Ru(0001) whose terrace holds 4.0 F atoms per nm², etch step *RuO2 + *F → RuO2F(g) (the Ru is an adatom, and takes F from the terrace), surface area of 1.01 nm² per cell by RPBE//r2SCAN+rVV10 (remark: not checked against measurements; the open-shell product is less sure) → reaction energy to the separated products 2.71 eV, product desorption energy, starting from its lowest-energy adsorption mode found 3.07 eV
reaction Mo(PhEt)2* → Mo(PhEt)* + PhEt* on Mo(110), PhEt: ethylbenzene by optB88-vdW//rev-vdW-DF2 (remark: this method puts whole depositions too far uphill) → ΔE<sub>rxn</sub> (species adsorbed separately) -3.21 eV
hydroxylated (101) surface of α-cristobalite SiO<sub>2</sub>, 4.9 OH nm⁻², all single silanols, reaction O-SiMe3* + Hf(NEtMe)4 → O-Hf(NEtMe)3* + SiMe3(NEtMe) (inhibitor's displacement; following O-H* + SiMe3(NMe2) → O-SiMe3* + HNMe2; the grafted Si is bonded to one O of the surface), A = 1.63 nm² per surface cell by HSE06-D3(BJ)//r2SCAN+rVV10 (remark: not checked against measurements; other bonds change too) → energy change on going from the separated reactants to the separated products -1.86 eV, E<sub>rxn</sub> with the gaseous product still adsorbed, relative to the separated reactants -0.78 eV